First-principles data

An O atom (bonded to 1 Ga and 2 Zn; 3.81 Å from the defect) at an O vacancy (charge 0; the missing O was bonded to 2 Ga and 2 Zn; nearest metals Ga at 1.6 Å, Ga at 1.8 Å, Zn at 2.5 Å, Zn at 2.6 Å and Zn at 2.8 Å) in amorphous Ga-Zn oxide (Ga:Zn = 2:1) was studied in HSE06 on r²SCAN geometries (remark: such values missed their lab check; a learned potential made the glass), where its quadrupole coupling C_Q of ¹⁷O equals 5.53 MHz.

Within LAK on r²SCAN geometries, an O atom (bonded to 1 In, 1 Ga and 1 Zn; 1.79 Å from the defect) at interstitial H (charge +1; as a hydroxyl; nearest metals Ga at 2.5 Å, In at 2.6 Å, In at 2.6 Å, In at 2.9 Å and In at 3.1 Å) in amorphous oxide with a metal composition of In:Ga:Zn = 5:1:3 (remark: such values missed their lab check; a learned potential made the glass) is found to have a quadrupole coupling C_Q of ¹⁷O of -3.81 MHz.

An O atom (bonded to 3 In and 1 Zn; 2.87 Å from the defect) at interstitial H (charge +1; as a hydroxyl; nearest metals Zn at 2.3 Å, In at 2.6 Å, In at 2.6 Å, In at 2.6 Å and In at 3.0 Å) in amorphous In-Ga-Zn oxide (In:Ga:Zn = 3:1:1) was studied in DFT-r2SCAN (remark: such values missed their lab check; a learned potential made the glass; the structure isn't a minimum in HSE06; includes a lasting rearrangement of the glass), where its quadrupole coupling C_Q of ¹⁷O equals 1.30 MHz and its field-gradient asymmetry η equals 0.39.

An O atom (bonded to 3 In and 1 Zn at 1.98 to 2.26 Å) in amorphous In-Zn oxide (In:Zn = 1:2) (defect-free, quenched sample 3) was studied in DFT-r2SCAN (remark: such values missed their lab check; a learned potential made the glass), where its quadrupole coupling C_Q of ¹⁷O equals -2.44 MHz and its field-gradient asymmetry η equals 0.39.